{"compound": "HfO2: monoclinic HfO2 with 3 H added, in charge state +1, structure 498463", "method": "PBEsol", "energy relative to the initial configuration [eV]": -0.48}
{"compound": "GaN: GaN with 3 N removed, in charge state +2, structure 1e9ecb", "method": "PBEsol", "energy relative to the initial configuration [eV]": -0.11}
{"compound": "SiO2: α-quartz with 1 B, 1 Na and 1 H added, and 1 O removed, in charge state +2, structure b605af", "method": "PBEsol", "energy relative to the initial configuration [eV]": 0.90}
{"compound": "Si: silicon with 1 As and 1 B added, and 1 Si removed, in charge state +1, structure 96c257", "method": "r2SCAN", "energy relative to the initial configuration [eV]": -0.30}
{"compound": "AlN: AlN with 1 C and 3 O added, and 1 Al and 2 N removed, in charge state −1, structure 728402", "method": "PBEsol", "energy relative to the initial configuration [eV]": -2.61}
{"compound": "TiN: the TiN(001) surface with 1 O, 1 Si, 2 Ti and 2 H added, and 1 N removed, structure 3c1cf8", "method": "r2SCAN", "energy relative to the initial configuration [eV]": -3.05}
{"compound": "Al2O3: α-Al2O3 with 1 F and 2 O added, in charge state −1, structure 56622f", "method": "r2SCAN", "energy relative to the initial configuration [eV]": -0.84}